Calculated properties

Zrᵢ in diamond cubic silicon (charge +2, spin 1, about C3v symmetry, nucleus: Si with 4 Si at 2.35 to 2.36 Å, 4.54 Å from the atom with the most spin, mean of 6 alike) was studied in DD-PBE0 on HSE06 geometries, where its spin-up minus spin-down electron count in the atom's Voronoi cell equals 0.009 electrons.